Computed values

| Formula | Symmetry | Case | Theory | Remark | Result |
|---|---|---|---|---|---|
| Cr4SiSe8 | F-43m, #216 | at 300 K | r2SCAN | - | phonon thermal conductivity (κph) 7.7 W/(m·K); lattice thermal conductivity without isotope scattering 7.8 W/(m·K); lattice thermal conductivity at a grain size of 100 nm 3.3 W/(m·K); lattice thermal diffusivity 4.3 mm²/s; isochoric volumetric heat capacity 1.77 MJ/(m³ K); anharmonic phonon linewidth as a percentage of phonon frequency (weighted by heat capacity) 0.84 |
| half-Heusler NiTiGe | F-43m, #216 | at 600 K | r2SCAN | - | phonon thermal conductivity (κph) 13 W/(m·K); lattice thermal conductivity without isotope scattering 14 W/(m·K); lattice thermal conductivity at a grain size of 100 nm 9.1 W/(m·K); lattice thermal diffusivity 4.7 mm²/s; isochoric volumetric heat capacity 2.73 MJ/(m³ K); anharmonic phonon linewidth as a percentage of phonon frequency (weighted by heat capacity) 0.70 |
| MgCaP2O7 | P-1, #2 | at 300 K | r2SCAN | - | phonon thermal conductivity (κph) 2.2 W/(m·K); lattice thermal conductivity without isotope scattering 2.2 W/(m·K); lattice thermal conductivity at a grain size of 100 nm 1.9 W/(m·K); lattice thermal diffusivity 0.92 mm²/s; isochoric volumetric heat capacity 2.36 MJ/(m³ K); anharmonic phonon linewidth as a percentage of phonon frequency (weighted by heat capacity) 3.2 |
| berthierite (FeSb2S4) | Pnma, #62 | at 300 K | r2SCAN | - | phonon thermal conductivity (κph) 1.3 W/(m·K); lattice thermal conductivity without isotope scattering 1.3 W/(m·K); lattice thermal conductivity at a grain size of 100 nm 1.0 W/(m·K); lattice thermal diffusivity 0.75 mm²/s; isochoric volumetric heat capacity 1.73 MJ/(m³ K); anharmonic phonon linewidth as a percentage of phonon frequency (weighted by heat capacity) 4.6 |
| ZnYCsTe3 | Cmcm, #63 | at 300 K | r2SCAN+rVV10 | - | a-axis lattice thermal conductivity 1.9 W/(m·K); b-axis lattice thermal conductivity 0.55 W/(m·K); lattice thermal conductivity along the c axis 1.2 W/(m·K) |
| PaSc3Tl3S8 | R-3m, #166 | at 600 K | r2SCAN+rVV10 | - | phonon thermal conductivity (κph) 0.69 W/(m·K); lattice thermal conductivity without isotope scattering 0.69 W/(m·K); lattice thermal conductivity at a grain size of 100 nm 0.65 W/(m·K); lattice thermal diffusivity 0.42 mm²/s; isochoric volumetric heat capacity 1.62 MJ/(m³ K); anharmonic phonon linewidth as a percentage of phonon frequency (weighted by heat capacity) 6.0 |
| MgBa2Sb2 | Ibam, #72 | at 300 K | r2SCAN+rVV10 | - | phonon thermal conductivity (κph) 1.5 W/(m·K); lattice thermal conductivity without isotope scattering 1.5 W/(m·K); lattice thermal conductivity at a grain size of 100 nm 1.1 W/(m·K); lattice thermal diffusivity 1.4 mm²/s; isochoric volumetric heat capacity 1.07 MJ/(m³ K); anharmonic phonon linewidth as a percentage of phonon frequency (weighted by heat capacity) 1.8 |
| Ni3B2O6 kotoite | - | at 300 K | r2SCAN+U | - | phonon thermal conductivity (κph) 12 W/(m·K); lattice thermal conductivity without isotope scattering 12 W/(m·K); lattice thermal conductivity at a grain size of 100 nm 7.1 W/(m·K); lattice thermal diffusivity 4.1 mm²/s; isochoric volumetric heat capacity 2.95 MJ/(m³ K); anharmonic phonon linewidth as a percentage of phonon frequency (weighted by heat capacity) 1.3 |
| Ti2MgO5 | Cmc21, #36 | at 300 K | r2SCAN | - | phonon thermal conductivity (κph) 6.3 W/(m·K); lattice thermal conductivity without isotope scattering 6.3 W/(m·K); lattice thermal conductivity at a grain size of 100 nm 4.2 W/(m·K); lattice thermal diffusivity 2.3 mm²/s; isochoric volumetric heat capacity 2.68 MJ/(m³ K); anharmonic phonon linewidth as a percentage of phonon frequency (weighted by heat capacity) 3.6 |
| CdZnSe2 | I-42d | at 300 K | r2SCAN+rVV10 | - | phonon thermal conductivity (κph) 5.6 W/(m·K); lattice thermal conductivity without isotope scattering 5.7 W/(m·K); lattice thermal conductivity at a grain size of 100 nm 2.6 W/(m·K); lattice thermal diffusivity 3.6 mm²/s; isochoric volumetric heat capacity 1.57 MJ/(m³ K); anharmonic phonon linewidth as a percentage of phonon frequency (weighted by heat capacity) 1.9 |
| NbCeO4 | C2/c, #15 | at 300 K | r2SCAN+U | - | a-axis lattice thermal conductivity 3.1 W/(m·K); b-axis lattice thermal conductivity 2.5 W/(m·K); lattice thermal conductivity along the c axis 3.4 W/(m·K) |
| double perovskite PtZnLa2O6 | - | at 600 K | r2SCAN | - | phonon thermal conductivity (κph) 2.2 W/(m·K); lattice thermal conductivity without isotope scattering 2.2 W/(m·K); lattice thermal conductivity at a grain size of 100 nm 1.9 W/(m·K); lattice thermal diffusivity 0.72 mm²/s; isochoric volumetric heat capacity 3.10 MJ/(m³ K); anharmonic phonon linewidth as a percentage of phonon frequency (weighted by heat capacity) 6.5 |
| SnRhS | P21/c, #14 | at 600 K | r2SCAN | - | phonon thermal conductivity (κph) 6.7 W/(m·K); lattice thermal conductivity without isotope scattering 6.8 W/(m·K); lattice thermal conductivity at a grain size of 100 nm 3.9 W/(m·K); lattice thermal diffusivity 3.1 mm²/s; isochoric volumetric heat capacity 2.16 MJ/(m³ K); anharmonic phonon linewidth as a percentage of phonon frequency (weighted by heat capacity) 1.5 |
| Ga2O5P | P-1, #2 | at 300 K | r2SCAN | - | a-axis lattice thermal conductivity 3.1 W/(m·K); b-axis lattice thermal conductivity 2.3 W/(m·K); lattice thermal conductivity along the c axis 2.8 W/(m·K) |
| ScSeS | C2/m, #12 | at 600 K | r2SCAN | - | phonon thermal conductivity (κph) 3.2 W/(m·K); lattice thermal conductivity without isotope scattering 3.2 W/(m·K); lattice thermal conductivity at a grain size of 100 nm 2.6 W/(m·K); lattice thermal diffusivity 1.8 mm²/s; isochoric volumetric heat capacity 1.79 MJ/(m³ K); anharmonic phonon linewidth as a percentage of phonon frequency (weighted by heat capacity) 3.6 |
| CoGaAlO4 | P4122 | at 300 K | r2SCAN+U | - | phonon thermal conductivity (κph) 20 W/(m·K); lattice thermal conductivity without isotope scattering 20 W/(m·K); lattice thermal conductivity at a grain size of 100 nm 8.2 W/(m·K); lattice thermal diffusivity 6.6 mm²/s; isochoric volumetric heat capacity 2.99 MJ/(m³ K); anharmonic phonon linewidth as a percentage of phonon frequency (weighted by heat capacity) 1.2 |
| CrTeS4 | P2/m, #10 | at 300 K | r2SCAN+rVV10 | - | phonon thermal conductivity (κph) 12 W/(m·K); lattice thermal conductivity without isotope scattering 13 W/(m·K); lattice thermal conductivity at a grain size of 100 nm 7.1 W/(m·K); lattice thermal diffusivity 6.9 mm²/s; isochoric volumetric heat capacity 1.78 MJ/(m³ K); anharmonic phonon linewidth as a percentage of phonon frequency (weighted by heat capacity) 0.98 |
| Pt2Mn2O7 | Fd-3m, #227 | at 600 K | r2SCAN+U | metallic, and in good metals electrons carry most of the heat; the lattice part leaves out scattering by electrons, so may be too high | phonon thermal conductivity (κph) 4.0 W/(m·K); lattice thermal conductivity without isotope scattering 4.0 W/(m·K); lattice thermal conductivity at a grain size of 100 nm 3.2 W/(m·K); lattice thermal diffusivity 1.1 mm²/s; isochoric volumetric heat capacity 3.57 MJ/(m³ K); anharmonic phonon linewidth as a percentage of phonon frequency (weighted by heat capacity) 5.4 |
| cubic Ni3B7O13I boracite | - | at 300 K | r2SCAN+U | - | phonon thermal conductivity (κph) 2.3 W/(m·K); lattice thermal conductivity without isotope scattering 2.4 W/(m·K); lattice thermal conductivity at a grain size of 100 nm 2.3 W/(m·K); lattice thermal diffusivity 0.94 mm²/s; isochoric volumetric heat capacity 2.48 MJ/(m³ K); anharmonic phonon linewidth as a percentage of phonon frequency (weighted by heat capacity) 6.4 |
| MnSc2O4 | Fd-3m | at 300 K | r2SCAN+U | - | phonon thermal conductivity (κph) 18 W/(m·K); lattice thermal conductivity without isotope scattering 18 W/(m·K); lattice thermal conductivity at a grain size of 100 nm 8.7 W/(m·K); lattice thermal diffusivity 6.9 mm²/s; isochoric volumetric heat capacity 2.61 MJ/(m³ K); anharmonic phonon linewidth as a percentage of phonon frequency (weighted by heat capacity) 1.4 |
| AmOBr | P4/nmm | at 300 K | r2SCAN+rVV10 | - | a-axis lattice thermal conductivity 7.2 W/(m·K); b-axis lattice thermal conductivity 7.2 W/(m·K); lattice thermal conductivity along the c axis 0.87 W/(m·K) |
| CuTi2 | I4/mmm, #139 | at 600 K | r2SCAN | metallic, and in good metals electrons carry most of the heat; by r2SCAN, their part is 28 W/(m K) at 300 K; the lattice part leaves out scattering by electrons, so may be too high | phonon thermal conductivity (κph) 3.7 W/(m·K); lattice thermal conductivity without isotope scattering 3.8 W/(m·K); lattice thermal conductivity at a grain size of 100 nm 3.2 W/(m·K); lattice thermal diffusivity 1.4 mm²/s; isochoric volumetric heat capacity 2.67 MJ/(m³ K); anharmonic phonon linewidth as a percentage of phonon frequency (weighted by heat capacity) 5.2 |
| SrCa2SbN | P4/mmm | at 300 K | r2SCAN | - | phonon thermal conductivity (κph) 4.3 W/(m·K); lattice thermal conductivity without isotope scattering 4.3 W/(m·K); lattice thermal conductivity at a grain size of 100 nm 3.4 W/(m·K); lattice thermal diffusivity 2.7 mm²/s; isochoric volumetric heat capacity 1.56 MJ/(m³ K); anharmonic phonon linewidth as a percentage of phonon frequency (weighted by heat capacity) 2.4 |
| MgSr2P2 | Cmc21, #36 | at 600 K | r2SCAN+rVV10 | - | a-axis lattice thermal conductivity 2.4 W/(m·K); b-axis lattice thermal conductivity 1.4 W/(m·K); lattice thermal conductivity along the c axis 1.7 W/(m·K) |